Computed values

According to r2SCAN meta-GGA, Re6CoPd in P-6m2 has a R(450 nm) of 62 %, a R(550 nm) of 58 %, a R(633 nm) of 56 % and a R(650 nm) of 57 %.